DFT results

Task: estimate the HSE06 result for substitutional silicon (Si_Zn) with additional hydrogen near the a-Al2O3/a-InGaZn4O7 heterointerface (2.6 Å into the amorphous InGaZn4O7 from interface 1) (remark: one site in one model; shallow levels aren't counted; includes a wider rearrangement of the stack).
Answer: stable charge with the Fermi level at the VBM of amorphous InGaZn4O7 3 e and stable charge with the Fermi level at the CBM of amorphous InGaZn4O7 1 e

Q: What does TASK give for N on O's site near the interface of amorphous HfO2 on amorphous InGaZn4O7 (0.5 Å into the amorphous InGaZn4O7 from interface 1) (remark: one site in one model; shallow levels aren't counted; its depth differs with its charge)?
A: The stable charge with the Fermi level at the VBM of amorphous InGaZn4O7 is 2 e and the stable charge with the Fermi level at the CBM of amorphous InGaZn4O7 is -1 e.